* (100) Rh2ZnIn2 surface in P4/mbm, tetragonal, 13.0 Å film: r2SCAN+SOC (remark: doubtful: it includes the strain energy of another functional's geometry) E_surf 1.76 J/m^2
* LiNbOsSn in F-43m, (110) surface, 13.4 Å film: DFT (r2SCAN) E_surf 2.07 J/m^2
* Sr3Sc4O9 in R3, Ca substituting for Sc (site 2 of 4), 1 in 8: r2SCAN+D3(BJ) M_tot per cell 1 Bohr magnetons, maximum site-projected spin moment 0.255 Bohr magnetons
* ordered Ba0.5Sr0.5F, (11-20) surface slab, about 9 Å thick (on the ordered crystal's own axes), with Ca for the outermost Ba: DFT (r2SCAN) electron work function 2.38 eV